Simulation summary

Q: What does HSE give for Ca<sub>2</sub>RhAgC [P4/mmm]?
A: The calculated bandgap is 0.00 eV.

Q: What does HSE give for ordered Sr<sub>1.5</sub>Ca<sub>0.5</sub>TcN<sub>3</sub> [P-3m1]?
A: The calculated bandgap is 2.12 eV.

Q: What does HSE give for Ag<sub>5</sub>Mn<sub>2</sub>Cl<sub>12</sub> [C2/m]?
A: The calculated bandgap is 0.00 eV.

Q: What does HSE give for C<sub>35</sub>H<sub>24</sub>N<sub>2</sub>O<sub>14</sub>Rh<sub>2</sub> [P-1]?
A: The calculated bandgap is 2.82 eV.

Task: estimate the r²SCAN result for CaRuIrGe<sub>2</sub> [I-4m2].
Answer: calculated bandgap 0.00 eV

Task: estimate the HSE result for CaLaCuFeO<sub>6</sub> [Pc].
Answer: calculated bandgap 0.00 eV

Task: estimate the r²SCAN result for Pt<sub>5</sub>Cu<sub>2</sub>Ga [Pbam].
Answer: calculated bandgap 0.00 eV

Q: What does HSE give for CuTiF<sub>6</sub> [I4/mmm]?
A: The calculated bandgap is 4.20 eV.

Task: estimate the HSE result for MgMn<sub>2</sub>(PO<sub>4</sub>)<sub>2</sub>F<sub>2</sub> [P1].
Answer: calculated bandgap 3.21 eV

Q: What does r²SCAN+U give for Tl<sub>3</sub>Mn<sub>2</sub>CrF<sub>9</sub> [C2/m]?
A: The calculated bandgap is 1.27 eV.

Task: estimate the r²SCAN+U result for BaTmCo<sub>4</sub>O<sub>7</sub> [P1] (remark: 4f levels left out).
Answer: calculated bandgap 0.88 eV

Q: What does HSE give for PtC<sub>10</sub>N<sub>2</sub>H<sub>8</sub>Cl<sub>4</sub> [P-1]?
A: The calculated bandgap is 3.50 eV.

Q: What does HSE give for TiCoBeGa [F-43m]?
A: The calculated bandgap is 0.77 eV.

Q: What does r²SCAN give for Fe<sub>3</sub>NiPt<sub>2</sub> [C2/m]?
A: The calculated bandgap is 0.00 eV.

Task: estimate the r²SCAN+U result for ZnCoSnF<sub>6</sub> [P312].
Answer: calculated bandgap 3.46 eV

Q: What does HSE give for KNp2Cl8 [P-1]?
A: The calculated bandgap is 0.47 eV.

Task: estimate the HSE result for BaLa<sub>2</sub>O<sub>4</sub> [C2/c].
Answer: calculated bandgap 4.75 eV

Task: estimate the HSE result for Cs<sub>2</sub>CmNb<sub>2</sub>O<sub>7</sub> [Cmcm].
Answer: calculated bandgap 0.46 eV

Task: estimate the HSE result for NaTl2Rh3F12 [R-3m].
Answer: calculated bandgap 3.23 eV

Q: What does r²SCAN+rVV10 give for TaTe2Br2 [C2/m]?
A: The calculated bandgap is 0.00 eV.

Q: What does HSE give for MnAuInTe<sub>3</sub> [Pnma]?
A: The calculated bandgap is 0.00 eV.

Q: What does HSE give for Rb<sub>2</sub>Hg<sub>2</sub>PuTe<sub>4</sub> [C2/m]?
A: The calculated bandgap is 0.00 eV.

Q: What does r²SCAN give for MgNiGe2 [Cmcm]?
A: The calculated bandgap is 0.00 eV.

Task: estimate the HSE result for Ca<sub>2</sub>CoSbO<sub>6</sub> [P2<sub>1</sub>/c].
Answer: calculated bandgap 2.87 eV

Q: What does r²SCAN+rVV10 give for C<sub>12</sub>H<sub>22</sub>CoN<sub>4</sub>O<sub>6</sub> [P-1]?
A: The calculated bandgap is 1.77 eV.

Q: What does HSE give for AuInCrTe<sub>3</sub> [Cmcm]?
A: The calculated bandgap is 0.00 eV.

Task: estimate the HSE result for HfNi<sub>4</sub>Sn [F-43m].
Answer: calculated bandgap 0.00 eV

Task: estimate the HSE result for ZnPd(NH3)4(C2O4)2·4H2O [I222].
Answer: calculated bandgap 5.07 eV

Task: estimate the r²SCAN result for ordered ZrVSn<sub>0.5</sub>Si<sub>0.5</sub> [P4mm].
Answer: calculated bandgap 0.00 eV

Task: estimate the HSE result for Fr<sub>2</sub>NaVF<sub>6</sub> [C2/m].
Answer: calculated bandgap 3.58 eV

Q: What does HSE give for Ba<sub>2</sub>Au<sub>4</sub>InBi<sub>3</sub> [P-4m2]?
A: The calculated bandgap is 0.00 eV.

Q: What does HSE give for Cs5SiP3 [Pnma]?
A: The calculated bandgap is 1.50 eV.